Simulation summary

Task: estimate the RPBE-D3//r2SCAN+rVV10 result for atomic O adsorbed on α-quartz SiO2(10-10) with 7.6 vicinal silanols per nm² (coverage 0.76 per nm², reacted: O2H (with OH from the surface, on Si)) (remark: the same calculation in r2SCAN+rVV10 missed its lab check; other products may be lower).
Answer: reactive adsorption energy from the gas (negative if exothermic) -1.57 eV

Q: What does PBEsol on rescaled r2SCAN geometries give for a freestanding (110) thin film (t = 0.43 nm) of ScAl3 [#221] (3 atomic layers, symmetric Al termination) (remark: functionals differ widely on its moments)?
A: The largest atomic magnetic moment is 0.00 μB.

Q: What does r2SCAN ΔSCF on r2SCAN+rVV10 geometries give for a Hf atom (bonded to 4 Cl, and to 3 Rh of the surface) of intact adsorbed HfCl4 on clean Rh(111) surface (adsorbate coverage of 1.01 per nm²) (remark: not checked against measurements; less sure for a transition metal in a compound)?
A: The core-level Hf 4f7/2 binding-energy shift (relative to Hf bonded to 4 Cl in gaseous HfCl4, after adding the adsorbate-free surface's work function) is -3.51 eV, the initial-state part of the Hf 4f7/2 shift (relative to Hf bonded to 4 Cl in gaseous HfCl4, after adding the adsorbate-free surface's work function) is -0.67 eV and the final-state (screening) part of the Hf 4f7/2 shift (relative to Hf bonded to 4 Cl in gaseous HfCl4, after adding the adsorbate-free surface's work function) is -2.84 eV.

Task: estimate the HSE06 on r2SCAN geometries result for the monoclinic β polymorph of Ga2O3 (C2/m) with Ga-site Nb doping (site fraction 4.17%, dopant density 1.6×10²¹/cm³) (neutral dopant in a periodic supercell, site coordinated by 6 O, undoped r2SCAN lattice parameters, C_s site symmetry, without SOC) (remark: this method missed its lab check; dopant states pin the Fermi level, so the carrier count is an estimate).
Answer: optical effective mass along a (undoped host with as many electrons in rigid bands) 0.297 m_e, optical effective mass along b (undoped host with as many electrons in rigid bands) 0.296 m_e and optical effective mass normal to a and b (undoped host with as many electrons in rigid bands) 0.285 m_e

Q: What does GGA-PBEsol give for GaAs [#216] (under uniaxial tension along [110], all other stress components relaxed) (remark: the same calculation in r2SCAN missed its lab check)?
A: The ideal tensile strength (first peak of the true stress) is 11.7 GPa.

Q: What does HSE06 give for Cl on N's site in ScAl7N8 [Cm] (an ordered alloy, on the 2a site with 4 Al neighbours at a mean 1.94 Å) (remark: the host's gap may be too narrow)?
A: The transition level above valence band (+2/0) is 4.75 eV and the transition level below conduction band (+2/0) is 0.63 eV.

Q: What does HSE06 give for zinc- and tin-codoped wurtzite GaN, with 12.5% and 12.5% of cation sites occupied, respectively (zero stress, one Ga36Zn6Sn6N48 special quasirandom structure (SQS), single-domain) (remark: not checked against measurements)?
A: The piezoelectric constant e33 is 0.88 C/m², the piezoelectric constant e31 is -0.46 C/m², the piezoelectric constant e15 is -0.31 C/m² and the piezoelectric constant e31,f of a clamped film is -0.70 C/m².

Q: What does HSE06 give for a Si dangling bond (backed by two O and one Si) with added SH near the interface of SiO2 on Si(110) (1.4 angstroms inside the SiO2 (amorphous) from interface 1) (remark: one site in one model; shallow levels aren't counted; a lower structure may be missing)?
A: The stable charge across the gap of Si is 0.00 e.

Q: What does B3LYP-D4/C-PCM give for the second intermediate in the aqueous cleavage of the Si-O bond of Si(OH)2F-OSiH3 (a cluster model of SiO2) by water (3 further explicit waters, in pure water, associative path; at this point: adduct)?
A: The Si-O distance (bond to the leaving group) is 1.667 Å.

Q: What does r2SCAN+rVV10 give for the reaction H* + H* → H2(g) (recombinative desorption) at the two atoms of one dimer (Si-H and Si-H) on hydrogen-covered silicon (001) 2×1 surface (lateral cell area of 2.36 nm²) (remark: this method missed its lab check on barriers)?
A: The activation barrier is 2.69 eV and the reverse barrier (from the adsorbed products) is 0.51 eV.

Q: What does r2SCAN+rVV10 give for the reaction SiH2CH3* → SiH* + CH4(g) (elimination from an adsorbed fragment; the group's CH3 leaves with one of its own H atoms) at two bonded surface atoms (Ge-SiH2CH3 and Ge-H) on otherwise H-terminated Ge(110) (lateral cell area of 1.36 nm²)?
A: The zero-point correction to the activation barrier (from the start of the path) is -0.07 eV and the zero-point correction to the reaction energy (to the separated products) is -0.02 eV.

Task: estimate the r2SCAN with spin–orbit coupling + Boltzmann transport with a constant mean free path result for InRhY [#189] (r2SCAN-optimized geometry) (remark: the same calculation in r2SCAN missed its lab check; so anisotropic that a polycrystal's value can lie far from the mean).
Answer: ordinary weak-field Hall coefficient at 295 K (negative if electron-like) (field along a) -1.19 ×10⁻¹⁰ m³/C, ordinary weak-field Hall coefficient at 295 K (negative if electron-like) (field along c) -2.20 ×10⁻¹⁰ m³/C and ordinary weak-field Hall coefficient at 295 K (negative if electron-like) (averaged over directions) -1.53 ×10⁻¹⁰ m³/C

Q: What does r²SCAN give for one impact of a neutral 25 eV Ar atom on Si0.5Ge0.5(100)-(2×1), with one Cl on each dimer atom (incident along the normal, on a line that passes 0.53 Å from Cl 2.0 Å above the top and 1.22 Å from Ge at the top, slab at 0 K) (remark: not checked against measurements; one trajectory, not a mean)?
A: The lasting energy change (of the relaxed slab and whatever left it, at rest, over the untouched slab and the free projectile) is 4.77 eV.

Task: estimate the RPBE on r2SCAN geometries result for platinum hopping between interstitial positions in WSi2 [#139] (remark: not checked against measurements; may not be converged with the cell's size).
Answer: solution energy at the highest saddle (against bulk Pt) 7.34 eV

Q: What does r2SCAN+rVV10 give for a C atom (in C5CrO5; bonded to O and Cr; one of 3 alike) of reacted Cr(CO)6 (split into C5CrO5 (on Ru) and CO (on Ru)) on (0001) face of ruthenium with 25% of its hcp hollows filled by oxygen in a 2×2 superstructure (adsorbate coverage of 0.99 per nm²) (remark: other products may be lower)?
A: The bond length C-O is 1.14 Å, the bond length C-Cr is 1.90 Å and the height above the adsorbate-free surface's top heavy atom is 2.2 Å.

Q: What does scalar-relativistic Hartree-Fock give for a single gas-phase pair of neutral Be atoms (lowest-lying state found, measured from the free-atom dissociation limit) (remark: not checked against measurements)?
A: The interaction energy (0.05 Å apart) is 3517.4 eV, the interaction energy (0.07 Å apart) is 2282.2 eV, the interaction energy (0.1 Å apart) is 1404.9 eV, the interaction energy (0.125 Å apart) is 1021.8 eV, the interaction energy (0.15 Å apart) is 779.5 eV and the interaction energy (0.2 Å apart) is 493.6 eV.